Calculated properties

formula & system & theory & remark & E_slab+ads − E_slab − E_ads,free [eV] \\
\hline
SiMe3(NEt2) adsorbed on dried amorphous SiO2, with strained, exposed Si and 1.4 free OH per nm² & undissociated, 0.69 molecules/nm² & rev-vdW-DF2//r2SCAN+rVV10 & the same calculation in r2SCAN+rVV10 missed its lab check; one small patch, and a learned potential made the glass; the surface is metastable, as it has a lower form & -1.51 \\